- α-cristobalite SiO2 cut along the (101) plane and hydroxylated to 4.9 Q³ Si–OH groups per nm², etch step (*O)2(*S)SiF + HF(g) + NH3(g) → (*O)2SiF2 + *SH + NH3(g) (HF breaking the Si-S back bond, with NH3 as the proton's relay; S in place of one of the site's O neighbours), in-plane cell area of 1.63 nm²: RPBE//r2SCAN+rVV10 (remark: r2SCAN+rVV10 missed its lab check on barriers) transition-state energy (relative to the separated reactants) 0.44 eV, reverse barrier (from the adsorbed products) 0.31 eV
- a-SiC:H (42 at.% H, Si40C44H60), reaction Si-H + HBr → Si-Br + H2 of one molecule with one Si-H bond, scissile bond 1.49 Å, one site picked for a low-lying TS, Si reaction center bound to 1 H and 3 C, departing H bound to 1 Si: PBE0-D3(BJ) on r2SCAN+rVV10 geometries (remark: barely checked against measurements; the glass is a bond-switching model; probably about 0.2 eV too low, to judge by coupled cluster on molecules) transition-state energy (relative to the free gas and the empty glass) 0.54 eV, activation barrier (from the molecule's lowest state beside the bond) 0.66 eV